First-principles data

formula; symmetry; system; functional; result
MoPt2; P6/mmm; -; WC; "DOS near EF (about ±0.2 eV) 0.743 states/eV per atom; average Fermi velocity 5.154 10⁵ m/s"
TiCu₂Al; No. 225; (111)-plane biaxial strain: +2.4%, cell clamped out of plane; TM; "DOS near EF (about ±0.2 eV) 0.442 states/eV per atom; average Fermi velocity 4.826 10⁵ m/s"
Ge₃TeSSe₄; No. 156; -; rev-vdW-DF2; DOS near EF (about ±0.2 eV) 0.406 states/eV per atom
Sr₂Cu₂CdGe₃; No. 38; -; LDA+SOC; DOS near EF (about ±0.2 eV) 0.503 states/eV per atom